DFT results

harmonic transition-state theory on RPBE//rev-vdW-DF2 predicts that CH3NC(CH3)NCH2O(ads) → CH3NC(CH3)NCH2(ads) + O(ads) on the Cu(111) surface has a log10 of the forward rate constant in s⁻¹ (200 °C) of 2.1, a log10 of the forward rate constant in s⁻¹ (300 °C) of 4.0, a log10 of the forward rate constant in s⁻¹ (400 °C) of 5.3 and a log10 of the backward rate constant in s⁻¹ (300 °C, per site at unit coverages) of 10.6. HSE06 ΔSCF on r2SCAN geometries predicts that a Zn atom (neighbours O at 1.84, 1.85 and 1.96 Å; nearest metal Zn at 2.77 Å; 3.69 Å from the defect) at an O vacancy (charge +2; the missing O was bonded to 1 Ga and 3 Zn; nearest metals Ga at 1.8 Å, Zn at 2.0 Å, Zn at 2.3 Å, Zn at 2.5 Å and Ga at 2.9 Å) in amorphous InGaZnO_x (In/Ga/Zn molar ratio 1/1/4) (remark: not checked against measurements; a learned potential made the glass; without the cell's charged background, about 0.2 eV higher per unit of positive charge) has a core-level Zn 2p binding-energy shift (relative to its element's mean in the defect-free film) of 0.81 eV.